Formula & Symmetry & System & Functional & Remark & Result \\
\hline
amorphous mixed oxide of indium, gallium and zinc in the atomic proportions 1:1:4 & - & In atom (bonded to 6 O at 2.15 to 2.32 Å), pristine, quenched model 1 & HSE06 on r²SCAN geometries & such values missed their lab check, which had only other elements; a learned potential made the glass & ¹¹⁵In nuclear quadrupole coupling constant (C_Q) 148 MHz \\
WSi$_{2}$ & I4/mmm & W randomly substituted for Si, 5.8 defects per 100 lattice sites, i.e. 9% of the Si sublattice & r²SCAN on PBEsol geometries & - & Fermi-level DOS per atom 0.22 states/(eV atom) \\
free-standing (111) slab of polar orthorhombic (Pca21) Hf$_{0.5}$Zr$_{0.5}$O$_{2}$ with 5 cation layers & - & 1 × (F⁻ adsorbate on the positive side, substitutional F at an O site on the negative side) per 45 Å² cell, Hf and Zr occupying alternate planes, polar along c & r²SCAN+rVV10 & not checked against measurements; the k-mesh can miss a band edge & ionisation energy of the positively polarised face 7.43 eV; IE of the P⁻ face 6.93 eV; E$_{vac}$ − E$_{CBM}$ at the positive polar face 3.12 eV; electron affinity of the negative polar surface 2.63 eV; calculated energy band gap (counting any surface states) 4.3 eV \\
Si & Fd-3m & Sb on Si's site at the extrinsic stacking fault on (111), charge 0, with its carrier, as in a heavily doped crystal & r²SCAN (VASP) & not checked against measurements & segregation energy at the site closest to the fault plane (negative = bound) 0.003 eV; minimum segregation energy among sites near the fault, negative if attractive -0.038 eV \\
Ni in place of one Si atom in the top plane of the Ru/Si-terminated CsCl-type RuSi(110) surface & - & - & BEEF-vdW on rescaled rev-vdW-DF2 geometries & the same calculation in rev-vdW-DF2 missed its lab check on pure metals & E$_{sub}$ (Ni replacing Si, vs. solid Si and FM solid Ni) 1.50 eV; E$_{seg}$ (vs. equivalent site 4.2 Å deep, negative when this site is preferred) 0.16 eV \\
amorphous mixed oxide of indium, gallium and zinc in the atomic proportions 1:2:1 & - & In atom (bonded to 5 O at 2.05 to 2.21 Å), pristine, quenched model 4 & r²SCAN with semicore states & such values missed their lab check, which had only other elements; a learned potential made the glass & ¹¹⁵In nuclear quadrupole coupling constant (C_Q) 349 MHz \\
O$_{2}$ molecule at an interstitial site in amorphous InGaZnO with an In:Ga:Zn ratio of 2:1:1 & - & at a site beside a void where it rests at charge 0 as a triplet O2 molecule, with O bonded to In at 2.54 Å, In at 2.57 Å, and O bonded to no metal & HSE06 & a learned potential made the glass; not checked against measurements, and a related check on crystals missed; one site in one model; includes a lasting rearrangement of the glass & effective correlation energy U 0.21 eV \\
gaseous MoMeF2⁻ & - & quintet, anion of: difluoro(methyl)molybdenum & PBE0-D3(BJ)//ωB97X-D3(BJ) & - & spin-state splitting E$_{triplet}$ − E$_{quintet}$ (no ZPE) 0.37 eV \\